{"formula": "α-AlF3(01-12) with one added AlF3 unit", "case": "reaction Al* + 3 F* + Hhfac(g) → AlF2(hfac)(g) + HF(g) at the added Al atom (originally bonded to 5 F), 1.92 nm² cell", "xc": "r2SCAN+rVV10", "remark": "this method missed its lab check on which materials etch", "energy change of the overall reaction per etched atom [eV]": 2.56}
{"formula": "(100) crystal plane of beta-phase ZrF4, as a surface", "case": "reaction Zr* + 4 F* + 4 Si(CH3)3(OCH3)(g) → Zr vacancy + Zr(OCH3)4(g) + 4 SiF(CH3)3(g) at a top Zr atom (originally bonded to 6 F), simulation cell with a 1.54 nm² cross-section parallel to the surface", "xc": "r2SCAN+rVV10", "remark": "this method missed its lab check on which materials etch", "energy change of the overall reaction per etched atom [eV]": 3.20}
{"formula": "MgO bulk phase", "sg": "Fm-3m", "case": "etch reaction MgO(s) + 2 Htfac(g) → Mg(tfac)2(g) + H2O(g) (tfac = trifluoroacetylacetonate)", "xc": "RPBE//r2SCAN+rVV10", "remark": "only r2SCAN+rVV10 has a lab check's verdict", "energy change of the overall reaction per etched atom [eV]": -0.36}
{"formula": "fluorinated β-Ga2O3 (010) surface with an F coverage of 11.6 nm⁻²", "case": "reaction Ga* + 3 F* + Si(CH3)3(OCH3)(g) → Ga vacancy + GaF2(OCH3)(g) + SiF(CH3)3(g) at a top Ga atom (originally bonded to 3 F and 2 O), simulation cell with a 1.37 nm² cross-section parallel to the surface", "xc": "HSE06-D3(BJ)//r2SCAN+rVV10", "remark": "r2SCAN+rVV10 missed its lab check on which materials etch; the surface is metastable, as it has a lower form", "energy change of the overall reaction per etched atom [eV]": 4.04}
{"formula": "MgF2 bulk phase", "sg": "P42/mnm", "case": "etch reaction MgF2(s) + 2 HCOOH(g) → Mg(HCOO)2(g) + 2 HF(g)", "xc": "rev-vdW-DF2//r2SCAN+rVV10", "remark": "only r2SCAN+rVV10 has a lab check's verdict", "energy change of the overall reaction per etched atom [eV]": 3.10}
{"formula": "F-terminated m-ZrO2(-111) (18.0 F nm⁻²)", "case": "reaction Zr* + 4 F* + SiBr4(g) → Zr vacancy + ZrF3Br(g) + SiFBr3(g) at a top Zr atom (originally bonded to already come out onto the surface, 6.4 Å from its site, and has 6 F), after surface restructuring, in a cell of 1.33 nm²", "xc": "HSE06-D3(BJ)//r2SCAN+rVV10", "remark": "r2SCAN+rVV10 missed its lab check on which materials etch; the surface has many rebuilt forms, and lower ones may exist; the surface is metastable, as it has a lower form", "energy change of the overall reaction per etched atom [eV]": 2.18}
{"formula": "HfF4 in amorphous form", "case": "reaction Hf* + 4 F* + 4 HI(g) → Hf vacancy + HfI4(g) + 4 HF(g) at a top Hf atom (originally bonded to 6 F), simulation cell with a 1.39 nm² cross-section parallel to the surface", "xc": "RPBE//r2SCAN+rVV10", "remark": "r2SCAN+rVV10 missed its lab check on which materials etch; one site of one small amorphous model", "energy change of the overall reaction per etched atom [eV]": 2.19}
{"formula": "amorphous HfO2 with 6.7 F per nm²", "case": "reaction Hf* + 4 F* + 2 SiH4(g) → Hf vacancy + HfH2F2(g) + 2 SiH3F(g) at a top Hf atom (originally bonded to 5 F and 1 O), 1.19 nm² cell", "xc": "ωB97M-V//r2SCAN+rVV10", "remark": "r2SCAN+rVV10 missed its lab check on which materials etch; one patch of a glass that a learned potential made; the surface is metastable, as it has a lower form", "energy change of the overall reaction per etched atom [eV]": 6.48}
{"formula": "NiO(100) at zero adsorbate coverage", "case": "reaction Ni* + 2 CH3OH(g) → Ni vacancy holding 2 H + Ni(OCH3)2(g) at a top Ni atom (originally bonded to 5 O), simulation cell with a 1.38 nm² cross-section parallel to the surface", "xc": "rev-vdW-DF2//r2SCAN+rVV10", "remark": "r2SCAN+rVV10 missed its lab check on which materials etch", "energy change of the overall reaction per etched atom [eV]": 1.27}
{"formula": "bare amorphous Al2O3", "case": "reaction Al* + 3 H(Me2amd)(g) → Al vacancy holding 3 H + Al(Me2amd)3(g) (Me2amd = N,N'-dimethylacetamidinate) at a top Al atom (originally bonded to 3 O), 1.11 nm² cell", "xc": "ωB97M-V//r2SCAN+rVV10", "remark": "r2SCAN+rVV10 missed its lab check on which materials etch; one patch of a glass that a learned potential made", "energy change of the overall reaction per etched atom [eV]": -1.64}
{"formula": "F-terminated m-ZrO2(-111) (18.0 F nm⁻²)", "case": "reaction Zr* + 4 F* + 2 PMe3(g) → Zr vacancy + ZrF4(PMe3)2(g) at a top Zr atom (originally bonded to already come out onto the surface, 6.4 Å from its site, and has 6 F), after surface restructuring, in a cell of 1.33 nm²", "xc": "r2SCAN+rVV10", "remark": "not checked against measurements; the surface has many rebuilt forms, and lower ones may exist; the surface is metastable, as it has a lower form", "energy change of the overall reaction per etched atom [eV]": 0.87}
{"formula": "fivefold site on the (100) surface of ScF3", "case": "reaction Sc* + 3 F* + 2 HCl(g) → Sc vacancy + ScFCl2(g) + 2 HF(g) at a top Sc atom (originally bonded to 5 F), simulation cell with a 1.62 nm² cross-section parallel to the surface", "xc": "rev-vdW-DF2//r2SCAN+rVV10", "remark": "r2SCAN+rVV10 missed its lab check on which materials etch; the vacancy's form may be peculiar to r2SCAN+rVV10", "energy change of the overall reaction per etched atom [eV]": 5.38}